First-principles data

At the PBE+D3 level, BaGe in #63 (constrained to the BaSi lattice) shows a mean density of states in a window of roughly ±0.2 eV centred on EF of 0.371 states/eV per atom and a mean magnitude of the group velocity on the Fermi surface of 3.504 10⁵ m/s. According to r2SCAN, CSnTi2 MAX phase (+2% uniaxial deformation along [0001]) has a mean density of states in a window of roughly ±0.2 eV centred on EF of 0.460 states/eV per atom, a ΔE vs. the undeformed cell of 4.477 meV/atom and a uniaxial stress (+ tensile, − compressive) of 4.714 GPa.